First-principles data

Sc3RhAl3Si2 (space group P-62m), (10-10) surface, 5.7 Å film / vdW-DF-cx / DOS within ~0.2 eV of EF 0.530 states/eV per atom
PdIn (0 0 1) (space group P213, no. 198), 5.2 Å film / DFT-HSE06 (remark: doubtful) / DOS within ~0.2 eV of EF 0.441 states/eV per atom
La3FeC3 (space group Cmcm), (001) surface, 10.9 Å film / HSE12s / DOS within ~0.2 eV of EF 0.395 states/eV per atom / spin polarisation near the Fermi level 11.43 % / maximum local spin moment 2.290 μB
Ti5Rh4Pt (1 1 0) (space group P4/mmm, no. 123), 8.2 Å film / HSEsol / DOS within ~0.2 eV of EF 0.687 states/eV per atom